When Mn2Fe3Co6Ge in Immm is calculated with PET-OMat-S (machine-learned potential), the incompressibility is 174 GPa.
When CaZnSi₂N₄ in I4̄ is calculated with PBEsol, the incompressibility is 162 GPa.
We ran PBEsol on LiAgSc₂Se₄ in I4̄ and found that its incompressibility is 41 GPa.
We ran SevenNet-l3i5 (machine-learned potential) on NbPt8 in I4/mmm and found that its incompressibility is 236 GPa.
When Cd₃Hg₂SeTe₄ in Imm2 is calculated with PBEsol, the incompressibility is 43 GPa.
When Mg₂Au₉ in C2/m is calculated with EAM (force field), the incompressibility is 132 GPa.
We ran PET-OMat-S (machine-learned potential) on Mg₂Rh₃In in Cmmm and found that its incompressibility is 126 GPa.
We ran SevenNet-0 (machine-learned potential) on HfNbMn₂ in Fm3̄m and found that its incompressibility is 190 GPa.
When Zr₂Ge in P6̄2m is calculated with PET-OMAD-S (machine-learned potential), the incompressibility is 116 GPa.
When CsKMg₂SbAs in Imm2 is calculated with PBEsol, the incompressibility is 20 GPa.
We ran PET-OMAD-S (machine-learned potential) on Cu3SbS4 in P-43m and found that its incompressibility is 76 GPa.
We ran r2SCAN on AgPd₃Zn₂Si₄ in C2 and found that its incompressibility is 118 GPa.
When AlIn₄GaSe₆ in Cm is calculated with PET-OMAD-S+D3(BJ) (machine-learned potential), the incompressibility is 36 GPa.
We ran PBEsol on La₂Ni₂Ga in Cmmm and found that its incompressibility is 75 GPa.
When BeZn₂STe₂ in P6₃mc is calculated with MACE-MPA-0 (machine-learned potential), the incompressibility is 49 GPa.
We ran PBEsol on SrMnSi in P4/nmm and found that its incompressibility is 34 GPa.
We ran BEEF-vdW on CsRbNbVN₄ in F4̄3m and found that its incompressibility is 97 GPa.
We ran PBEsol on ZrRh₅Al₄ in P4/mmm and found that its incompressibility is 205 GPa.
When Ca₂Hf₃O₈ in C2/m is calculated with PBEsol, the incompressibility is 123 GPa.
We ran PET-OMat-S (machine-learned potential) on Ta₄VSi in Amm2 and found that its incompressibility is 185 GPa.
When AuPd₂InSn₂ in P3̄m1 is calculated with PET-MAD-S 1.6 (machine-learned potential), the incompressibility is 80 GPa.
When Sr₂AlGeAs in P2₁/m is calculated with r2SCAN, the incompressibility is 36 GPa.
When Fe₄Pd₄Ni₅ in I4/m is calculated with PET-OMat-S (machine-learned potential), the incompressibility is 169 GPa.
We ran PBEsol on Mg₂PbS₃ in P3̄m1 and found that its incompressibility is 71 GPa.
We ran SevenNet-l3i5 (machine-learned potential) on Sr₄CaCdP₂Bi₂ in P4/mmm and found that its incompressibility is 43 GPa.
When MgHgTe₂ in Pmn2₁ is calculated with r2SCAN, the incompressibility is 39 GPa.
When Rb2AsOF5 in I4mm is calculated with r2SCAN, the incompressibility is 21 GPa.
When GaGeTe₃ in P3̄1m is calculated with r2SCAN+D3(BJ), the incompressibility is 28 GPa.
When Ca₃PClBr₂ in P4/mmm is calculated with HSE06, the incompressibility is 40 GPa.
We ran PBEsol on Sc₆AsS₅ in C2/m and found that its incompressibility is 106 GPa.
When Be₂GeSiAsP₃ in P1 is calculated with PBEsol, the incompressibility is 90 GPa.
We ran PET-OMAD-S (machine-learned potential) on Mg₂Y₃In in P4/mmm and found that its incompressibility is 46 GPa.